{"formula": "ThCdNAs", "sg": "R-3m", "case": "P substituting for N, 1 in 8", "xc": "GGA-PBEsol", "energy of substitution [eV]": 2.15}
{"formula": "tetragonal GeLaNPd", "sg": "P4/nmm", "case": "N-site C, 1 out of 8", "xc": "r2SCAN+rVV10", "energy of substitution [eV]": 2.20}
{"formula": "orthorhombic Al6AsP5", "sg": "C222", "case": "Al-site Hg (next to 1 As and 3 P), 1 out of 24", "xc": "SCAN", "remark": "doubtful: it includes the strain energy of another functional's geometry", "energy of substitution [eV]": 2.76}
{"formula": "Ca2AsH", "sg": "Cmcm", "case": "Sc substituting for Ca (12-fold site), 1 in 16", "xc": "HSE", "remark": "doubtful: it includes the strain energy of another functional's geometry", "energy of substitution [eV]": 0.57}
{"formula": "tetragonal Al3NbPd2", "sg": "P4/mmm", "case": "Nb-site vanadium, 1 out of 4", "xc": "GGA-PBEsol", "energy of substitution [eV]": 0.45}
{"formula": "tetragonal Fe4Pt", "sg": "I4/m", "case": "Pt-site Ga, 1 out of 5", "xc": "MACE-MPA-0 (machine-learned potential)", "energy of substitution [eV]": -0.06}
{"formula": "Ti6Ir7Al16", "sg": "Fm-3m", "case": "Mn substituting for Ir (site 1 of 2), 1 in 7", "xc": "GGA-PBEsol", "energy of substitution [eV]": 2.43}
{"formula": "orthorhombic In3Ti5", "sg": "Cmmm", "case": "In-site Sn (next to 4 In and 8 Ti), 1 out of 12", "xc": "GGA-PBEsol", "energy of substitution [eV]": -0.25}